[r²SCAN] monoclinic Sc2Hf4Ga3N3 [C2/c, monoclinic]: nearest-neighbour Hf–N distance = 2.21 Å, nearest-neighbour Sc–N distance = 2.25 Å, nearest-neighbour Hf–Ga distance = 2.87 Å
[r²SCAN] cubic Sc4GeAs3 [Pm-3m, cubic]: bulk modulus K = 89 GPa
[r²SCAN] orthorhombic Mg3Pd4In4 [Immm, orthorhombic]: cell volume per atom = 18.9 Å^3/atom
[r²SCAN] cubic Lu2OsAg [Fm-3m, cubic]: lutetium 5d occupation number per atom = 2.2, centre of gravity of the occupied Lu 5d states with respect to the Fermi energy = -2.44 eV, lutetium 4f occupation number per atom = 14, centre of gravity of the occupied Lu 4f states with respect to the Fermi energy = -4.51 eV, osmium 5d occupation number per atom = 7.3, centre of gravity of the occupied Os 5d states with respect to the Fermi energy = -1.81 eV
[r²SCAN] orthorhombic Sr2GaCmO5 [Fmmm, orthorhombic]: mean Bader effective charge Q_B of Sr = 1.59 e, mean Bader effective charge Q_B of Ga = 1.82 e, mean net Bader charge per curium atom = 2.06 e, mean Bader effective charge Q_B of O = -1.41 e
[r²SCAN] Zr2GeC MAX phase: Fermi-level DOS projected onto Zr 4d orbitals (per eV per Zr atom) = 0.58, Fermi-level DOS projected onto Ge 4s orbitals (per eV per Ge atom) = 0.012, Fermi-level DOS projected onto Ge 4p orbitals (per eV per Ge atom) = 0.27, Fermi-level DOS projected onto C 2p orbitals (per eV per C atom) = 0.053
[r²SCAN] tetragonal EuOs4B4 [P42/n, tetragonal]: europium 5d occupation number per atom = 1.8, centre of gravity of the occupied Eu 5d states with respect to the Fermi energy = -3.51 eV, europium 4f occupation number per atom = 6.7, centre of gravity of the occupied Eu 4f states with respect to the Fermi energy = -0.55 eV, osmium 5d occupation number per atom = 6.8, centre of gravity of the occupied Os 5d states with respect to the Fermi energy = -3.53 eV
[r2SCAN+rVV10] hexagonal Tl5Ca3Cl12 [P-62m, hexagonal]: volume-normalised absorption cross-section of a small spherical particle in water over 400–700 nm = 2.1 μm²/μm³, volume-normalised absorption cross-section of a small spherical particle in water over 700–1350 nm = 2.0 μm²/μm³
[r²SCAN] monoclinic Sm2Te4O11 [C2/c, monoclinic]: stiffness coefficient c11 = 157 GPa, stiffness coefficient c12 = 34.5 GPa, stiffness coefficient c13 = 38.6 GPa, stiffness coefficient c22 = 110 GPa, stiffness coefficient c23 = 41.7 GPa, stiffness coefficient c33 = 75.5 GPa
[r²SCAN] Hf2GaBi3 [P-4m2]: hafnium 5d occupation number per atom = 3.1, centre of gravity of the occupied Hf 5d states with respect to the Fermi energy = -1.98 eV, gallium 4s occupation number per atom = 1.2, centre of gravity of the occupied Ga 4s states with respect to the Fermi energy = -6.02 eV, gallium 4p occupation number per atom = 2.2, bismuth 6s occupation number per atom = 1.6
[r2SCAN with spin–orbit coupling] cubic MoSeI [F-43m, cubic]: split-off energy Δ_so = 0.027 eV, spin-splitting energy ΔE (VB) = 5 meV, conduction-band spin splitting = 0.00 meV
[r²SCAN] hexagonal SrFe3Ge2 [P63/mmc, hexagonal]: density of states at the Fermi level = 0.55 per eV per atom
[HSE] monoclinic Nb2MoO6 [C2/m, monoclinic]: calculated bandgap energy = 0.69 eV
[r²SCAN] cubic K4NaCd3F12 [Im-3m, cubic]: magnetic moment per atom = 0.05 μB/atom
[r2SCAN shifted to the HSE06 gap with spin–orbit coupling] tetragonal Ca4BiPO [I4mm, tetragonal]: ordinary refractive index at 589 nm = 3.21, n (E ∥ c, λ = 589 nm) = 3.07
[r²SCAN] hexagonal Zr5SiSb3 [P63/mcm, hexagonal]: spectral reflectance R(λ) at 450 nm = 44 %, spectral reflectance R(λ) at 550 nm = 49 %, spectral reflectance R(λ) at 633 nm = 57 %, spectral reflectance R(λ) at 650 nm = 57 %